1. BiIn2SbTe6 (Pm), +3% biaxial strain in the (001) plane, other dimensions held: r2SCAN+D3(BJ) mean in-plane stress, positive in tension 2.405 GPa
2. Al₄SrS₇ (C2/c, No. 15), -1% axial strain in the [010] direction: HSE06 computed band gap 3.9 eV
3. PbHgO₃ (R3c, No. 161): r²SCAN density 10.75 g/cm³, mean distance to the nearest neighbour 2.179 Å, lattice constant a 5.791 Å, lattice constant c 14.54 Å, mean distance from Hg to its 6 nearest neighbours 2.562 Å
4. Sr₂SiF₈ (C2/m, No. 12), +3% axial strain in the [001] direction: TM computed smallest direct gap 6.481 eV
5. NiCaSi (P4/nmm, No. 129): PET-OMat-S (machine-learned potential) shear modulus (Hill average) 32.47 GPa, Young's modulus (Hill average) 82.14 GPa, elastic constant C11 129.2 GPa, elastic constant C12 17.65 GPa, elastic constant C13 44.50 GPa, elastic constant C33 65.64 GPa
6. Ta₂CO (P3m1, No. 156), in the Ta₂CN lattice: MS1 computed band gap 0.0 eV
7. NaKAuAs (Ama2): r2SCAN+SOC computed smallest direct gap 1.087 eV
8. Ba₅P₄ (Cmce, No. 64), +3% biaxial strain in (001), no Poisson relaxation: vdW-DF2 energy relative to the unstrained cell 14.73 meV/atom, mean in-plane stress, positive in tension 2.173 GPa
9. CsRb3Au2Bi2 (Pm): PBEsol electron effective mass 0.22 electron masses
10. Mg3Sc4Al (P4/mmm): r²SCAN volume 22 Å³ per atom
11. Pt₂YBa (P4/mmm, No. 123): OFR2 density of states within about 0.2 eV of the Fermi level 0.458 states/eV per atom, mean Fermi velocity 5.807 10⁵ m/s
12. magnesium hexafluorostannate (MgSnF₆) (Fm3̄m, No. 225), pressurized to 4 GPa: HSE06+BSE binding energy of the lowest direct exciton 2.601 eV, energy of the lowest bright exciton 6.020 eV, refractive index at 589 nm with excitons 1.429
13. NiBiSe (Pmn21): LDA formation energy -0.2 eV per atom
14. scandium diboride (ScB₂) (P6/mmm, No. 191), in the AlB₂ lattice: PET-OMAD-S (machine-learned potential) elastic constant C44 279.3 GPa, Poisson's ratio (Hill average) 0.166, longitudinal speed of sound in a polycrystal 12.25 km/s, transverse speed of sound in a polycrystal 7.751 km/s, elastic Debye temperature 1246 K; vs measured: unstrained ScB2 (AlB2 type, P6/mmm): Debye temperature 790 K (calorimetric, corrected value from low-temperature heat capacity)
15. Mn₂TbB₂ (I4/mmm, No. 139): HSE06 (remark: not the ground state; doubtful) volume 14 Å³ per atom
16. ilmenite zinc tin trioxide, +2.4% axial strain in the [0001] direction: HISS (remark: without LO-TO splitting) highest zone-center phonon 673 cm⁻¹